formula & symmetry & method & volume per atom [Å3/atom] \\
\hline
GaSb & - & PET-OMat-S+D3(BJ) (machine-learned potential) & 28.8 \\
CoAgCu₂Al₆ & P3m1 & PET-OMat-S (machine-learned potential) & 15.3 \\